With r2SCAN on HSE06 geometries, we obtain for the N_O-Zr_La complex in hexagonal La2O3 (P-3m1) (S = 1/2 center of charge +1 and roughly C1 symmetry, on the O site coordinated by 6 La at 2.73 Å on average) (remark: this charge is never the stable one) a net spin on all the La atoms of 0.05 electrons, a net spin on all the N atoms of 0.84 electrons, a net spin on all the O atoms of 0.13 electrons and a net spin on all the Zr atoms of -0.01 electrons.